Simulation summary

crystal  symmetry  case  theory  remark  result
isolated platinum adatom on the (110) surface of molybdenum subjected to 1.5% tensile biaxial strain  -  -  transition-state theory on PBEsol with r2SCAN+rVV10's prefactor  not checked against measurements  adatom hop rate per path along the easy diffusion direction at 25 °C 150 s⁻¹; adatom hop rate per path along the easy diffusion direction at 100 °C 14000 s⁻¹; adatom hop rate per path along the easy diffusion direction at 250 °C 2.5e+06 s⁻¹; adatom hop rate per path along the easy diffusion direction at 400 °C 4.4e+07 s⁻¹
cubic yttrium oxide  Ia-3, cubic  N–Ge defect pair (N_{O}–Ge_{Y}), charge -1, spin 1/2, on the Y site with 6 O at a mean 2.28 Å, about C1 symmetry, nucleus: O with 3 Y at 2.19 to 2.20 Å, 2.9 Å from the atom with the most spin  hybrid DFT (HSE06)  this charge is never the stable one  principal component of A(¹⁷O) with the smallest absolute value -18.3 MHz; principal component of A(¹⁷O) with the second-largest magnitude -18.3 MHz; largest-magnitude principal value of the ¹⁷O hyperfine tensor -33.3 MHz; core correction A1c to the ¹⁷O Fermi-contact hyperfine coupling 3.73 MHz
hydrogen abstraction from HCOOH* by hfac* yielding HCOO* and Hhfac* on the (100) face of rhodium  -  Hhfac: hexafluoroacetylacetone (enol), hfac: hexafluoroacetylacetonate  optB88-vdW//rev-vdW-DF2  the same calculation in rev-vdW-DF2 missed its lab check; a lower minimum lies just before the saddle; the top lies below the separated reactants or products  activation energy relative to the separately adsorbed reactants -0.15 eV
a-In-Ga-O (cation ratio In:Ga = 2:1)  -  O atom (bonded to 1 In and 2 Ga; 2.34 Å from the defect) at interstitial H (charge +1; as a hydroxyl; nearest metals In at 2.5 Å, In at 2.7 Å, Ga at 2.7 Å, In at 2.7 Å and In at 2.9 Å)  DFT (r2SCAN)  such values missed their lab check; a learned potential made the glass  oxygen-17 quadrupolar coupling C_Q 2.93 MHz; EFG asymmetry parameter η 0.66